According to r²SCAN+rVV10, Ag₂CuI₃ (space group Cmc2₁) has a NN Cu–I separation of 2.59 angstrom and a NN Ag–I separation of 2.82 angstrom. According to DFT (r2SCAN), Pr2Ge2O7 (space group P1) has a NN Ge–O separation of 1.71 angstrom and a NN Pr–O separation of 2.33 angstrom. According to DFT (r2SCAN), Al₃Ga₃Zr₂ (space group Pmmm) has a NN Ga–Al separation of 2.83 angstrom, a NN Zr–Ga separation of 2.85 angstrom and a NN Zr–Al separation of 2.87 angstrom. According to DFT (r2SCAN), C14 TiZn₂ (space group P6₃/mmc) has a dNN(Zn–Zn) of 2.44 angstrom and a NN Ti–Zn separation of 2.92 angstrom.